Calculated properties

We ran r²SCAN+rVV10 on the reaction O-H* + Ru(tmm)(CO)3 → O-Ru(CO)3(tmm·H)* (Ru(tmm)(CO)3 = tricarbonyl(trimethylenemethane)ruthenium) at a full inhibitor layer of trimethoxy(propyl)silane (bound by Si(nPr)(OMe)3 + H* → SiC5H13O2* + CH4O; 2.8 per nm²), less one molecule per cell, on amorphous SiO2 with 4.1 OH per nm² (1.45 nm² cell) (remark: not checked against measurements; one patch of a glass that a learned potential made; the slab has a lower form) and found that its energy of the adsorbed products relative to the separated reactants is -0.36 eV.
We ran harmonic transition-state theory on RPBE//rev-vdW-DF2 on the reaction Hf(N(CH3)2)(Cp)* → Hf(Cp)* + N(CH3)2* on Si-terminated HfSi(210) (axes b < c < a) and found that its log10 of the forward rate constant in s⁻¹ at 200 °C is -1.5, its log10 of the forward rate constant in s⁻¹ at 300 °C is 1.1, its log10 of the forward rate constant in s⁻¹ at 400 °C is 3.0 and its log10 k<sub>b</sub> (s⁻¹ per site, unit coverages) at 300 °C is 6.1.